[transition-state theory on ωB97M-V//r2SCAN+rVV10] product state of Mo(cht)(CO)3 → Mo(cht)(CO)2* + CO on amorphous HfO2 with 6.7 OH per nm², reaction Mo(cht)(CO)2* + H2 → MoH(cht)(CO)2* + H* (with that H on an atom that held the fragment, with further changes of bonds), 1.19 nm² periodic slab, gas held at 10 Pa (remark: not checked against measurements; one patch of a glass that a learned potential made; other bonds change too; the precursor's own reaction is doubtful; the reference surface relaxed to a lower form; the saddle may be that of another motion; the surface rearranged as it relaxed; with estimated vibrations): log10 of the rate constant from the adsorbed state in s⁻¹ at 250 °C = 1.5
[transition-state theory on rev-vdW-DF2//r2SCAN+rVV10] bare TiN(100), reaction [C5H4N]* + Mo(cht)(CO)3 → [C5H4N]Mo(cht)(CO)2* + CO (Mo(cht)(CO)3 = tricarbonyl(cycloheptatriene)molybdenum) at a full inhibitor layer of pyridine (bound by pyridine → C5H4N* + ½ H2; 4.5 per nm²), less one molecule per cell,, 1.78 nm² cell, gas at 10 Pa (remark: not checked against measurements; a spectator ligand has slipped on or left its metal; its electronic state is in doubt; with estimated vibrations): log10 of the rate constant from the adsorbed state in s⁻¹ at 250 °C = -17.2
[transition-state theory on rev-vdW-DF2//r2SCAN+rVV10] pristine Ru(0001), reaction TiI4 → TiI3* + I* at a full inhibitor layer of butanethiol (bound by BuSH → C4H9S* + ½ H2; 5.7 per nm²), 1.57 nm² periodic slab, gas held at 10 Pa (remark: not checked against measurements; from a constrained structure, not a true saddle; its electronic state is in doubt; the inhibitors move aside, over an unknown barrier; the top may be a constrained point on the way into the layer; with estimated vibrations): log10 of the rate constant from the adsorbed state in s⁻¹ at 400 °C = -19.4
[transition-state theory on ωB97M-V//r2SCAN+rVV10] amorphous SiO2 film surface with an areal OH density of 4.1/nm², reaction O-[C3H9Si]* + Ir(MeCp)(chd) → O-Ir(chd)* + [C3H9Si]MeCp (Ir(MeCp)(chd) = (1,3-cyclohexadiene)(methylcyclopentadienyl)iridium) at a full inhibitor layer of (dimethylamino)trimethylsilane (bound by SiMe3(NMe2) + H* → SiC3H9* + C2H7N; 2.8 per nm²), less one molecule per cell,, 1.45 nm² periodic slab, gas held at 10 Pa (remark: not checked against measurements; from a constrained structure, not a true saddle; one patch of a glass that a learned potential made; the slab has a lower form; with estimated vibrations): log10 of the rate constant from the adsorbed state in s⁻¹ at 250 °C = -20.7
[transition-state theory on optB88-vdW//r2SCAN+rVV10] bare Cu(111), reaction [C6H6N]* + Ru(EtCp)(dmpd) → dmpd* + [C6H6N]Ru(EtCp) (Ru(EtCp)(dmpd) = (2,4-dimethylpentadienyl)(ethylcyclopentadienyl)ruthenium) at a full inhibitor layer of aniline (bound by aniline → C6H6N* + ½ H2; 5.4 per nm²), 1.48 nm² cell, gas at 10 Pa (remark: not checked against measurements; a surface atom is drawn up, over an unknown barrier; from a constrained structure, not a true saddle; with estimated vibrations): log10 of the rate constant from the adsorbed state in s⁻¹ at 250 °C = -19.2
[transition-state theory on optB88-vdW//r2SCAN+rVV10] bare W(110), reaction HfCp(NMe2)3 → Hf(C5H5)(NMe2)2* + NMe2* (HfCp(NMe2)3 = (cyclopentadienyl)tris(dimethylamido)hafnium) at a full inhibitor layer of aniline (bound by aniline → C6H6N* + ½ H2; 2.7 per nm²), 1.48 nm² cell, gas at 10 Pa (remark: not checked against measurements; a structure isn't fully relaxed; from a constrained structure, not a true saddle; with estimated vibrations): log10 of the rate constant from the adsorbed state in s⁻¹ at 250 °C = -26.7
[transition-state theory on optB88-vdW//r2SCAN+rVV10] amorphous Si3N4, surface groups: 4.3 NH2/nm² + 4.3 NH/nm², reaction N-H* + Hf(NMe2)4 → N-Hf(NMe2)3* + HNMe2 (Hf(NMe2)4 = tetrakis(dimethylamido)hafnium) at a full inhibitor layer of octylphosphonic acid (bound by OctPO3H2 + NH2* → PC8H18O3* + NH3; 4.3 per nm²), less one molecule per cell,, 1.16 nm² periodic slab, gas held at 10 Pa (remark: not checked against measurements; from a constrained structure, not a true saddle; its edge-sharing tetrahedra may be unusually reactive; one patch of a glass that a learned potential made; the reference layer relaxed to a lower form; the slab has a lower form; with estimated vibrations): log10 of the rate constant from the adsorbed state in s⁻¹ at 250 °C = -44.3
[transition-state theory on rev-vdW-DF2//r2SCAN+rVV10] pristine Co(0001), reaction MoCl5 → MoCl4* + Cl* at a full inhibitor layer of ethanol (bound by EtOH → C2H5O* + ½ H2; 5.4 per nm²), 1.47 nm² periodic slab, gas held at 10 Pa (remark: not checked against measurements; from a constrained structure, not a true saddle; the adsorbed precursor is ionized, so this holds only at about one per cell; the top may be a constrained point on the way into the layer; with estimated vibrations): log10 of the rate constant from the adsorbed state in s⁻¹ at 400 °C = 7.9
[transition-state theory on ωB97M-V//r2SCAN+rVV10] OH-terminated a-MoO3 (4.1 OH/nm²) as a model for molybdenum native oxide, reaction O-H* + MoO2Cl2 → O-MoO2Cl* + HCl at a full inhibitor layer of ethanol (bound by EtOH + OH* → C2H5O* + H2O; 3.4 per nm²), 1.46 nm² periodic slab, gas held at 10 Pa (remark: not checked against measurements; from a constrained structure, not a true saddle; one patch of a glass that a learned potential made; with estimated vibrations): log10 of the rate constant from the adsorbed state in s⁻¹ at 400 °C = 4.8